At the r2SCAN level, the Σ = 11 (332) symmetrical tilt boundary about [1-10] in f.c.c. iridium (remark: not checked against measurements) shows a work of separation per unit area of 4.09 J/m^2.